DFT results

At the r²SCAN+rVV10 level, the reaction AsH2C(CH3)3(g) → AsHC(CH3)3* + H* (dissociative adsorption) at the two atoms of one dimer (bare Si and bare Si) on clean silicon (001) surface with a 2×1 reconstruction (lateral cell area of 2.36 nm²) shows a transition-state interatomic distance of the As–Si bond made in the reaction of 2.39 Å, a transition-state interatomic distance of the H–Si bond made in the reaction of 2.14 Å, a TS bond length of the As–H bond that is cleaved of 1.64 Å and a lower bound on the TS imaginary frequency of 749 cm-1. At the r²SCAN+rVV10 level, the reaction AsH3(g) → AsH2* + H* (dissociative adsorption) at the two atoms of one dimer (bare Si and bare Si) on clean Si(001)-(2×1) with one subsurface Ge atom just below the reaction site (lateral cell area of 2.36 nm²) shows a transition-state interatomic distance of the As–Si bond made in the reaction of 2.40 Å, a transition-state interatomic distance of the H–Si bond made in the reaction of 2.13 Å, a TS bond length of the As–H bond that is cleaved of 1.64 Å and a lower bound on the TS imaginary frequency of 847 cm-1.